With r²SCAN, we obtain for MnFe3Te4 (Cm) (at 300 K) a κ_L of 2.9 W/m-K, an isotopically pure lattice thermal conductivity of 2.9 W/m-K, a lattice thermal conductivity at a grain size of 100 nm of 1.6 W/m-K, a phonon thermal diffusivity of 1.9 mm²/s, a volumetric heat capacity at constant volume of 1.47 MJ/(m³ K) and a heat-capacity-weighted anharmonic linewidth (% of frequency) of 1.4.

Calculations on holes in CaAl2Si2-type BaCd2As2 (P-3m1) with HSE06 + spin-orbit coupling yield a thermoelectric power at 900 K and a carrier density of 1e+18 cm⁻³ of 558 μV K⁻¹, a thermoelectric power at 900 K and a carrier density of 1e+19 cm⁻³ of 399 μV K⁻¹, a thermoelectric power at 900 K and a carrier density of 1e+20 cm⁻³ of 220 μV K⁻¹ and a thermoelectric power at 900 K and a carrier density of 1e+21 cm⁻³ of 98 μV K⁻¹.

Calculations on ZnBe3Se4 (P-43m) with r²SCAN yield an E_f of -0.89 eV atom⁻¹.

Calculations on Zr3GaC (Cmcm) with r²SCAN yield an intraband plasma frequency Ω_p of 3.8 eV, an rms electron speed at E_F of 0.40 ×10⁶ m/s, a D(E_F) including both spins of 0.62 per eV per atom, an electron–phonon coupling constant λ of 0.44, a λ_tr of 0.53 and a phonon energy at 50% of the integrated transport EPC strength λ_tr of 19 meV.

With r²SCAN, we obtain for SrGaPO (P6_3mc) (300 K) a cubic anharmonicity of the forces at classical thermal amplitudes as a percentage of the harmonic term of 19, a 4ph percentage of the scattering rate of heat-carrying modes of 9 and a wave-like tunneling share of κ_L in percent of 1.

Calculations on kesterite-type Ag2ZnGeS4 with r²SCAN yield an E_hull of 0.0 meV atom⁻¹, a cohesive energy (E_coh) of 3.35 eV atom⁻¹ and a density of 4.66 g cm⁻³. In experiments on Ag2ZnGeS4 (tetragonal), the density is 4.6799 g/cm³ (calculated from X-ray cell).

With r2SCAN+U, we obtain for La2FeGaO6 (P2_1/c) (300 K) a phononic part of the thermal conductivity for heat flow along the crystallographic a axis of 5.4 W/m-K, a κ_lat (b axis) of 4.4 W/m-K and a κ_L along c of 4.7 W/m-K.

With r²SCAN, we obtain for beta-K2SO4-type Cs2SeO4 (Pnma) a vibrational free energy at 50 K of 53 meV atom⁻¹, a vibrational free energy at 100 K of 47 meV atom⁻¹, a vibrational free energy at 200 K of 25 meV atom⁻¹, a vibrational free energy at 298 K of -5 meV atom⁻¹, a vibrational free energy at 600 K of -137 meV atom⁻¹ and a vibrational free energy at 1000 K of -367 meV atom⁻¹.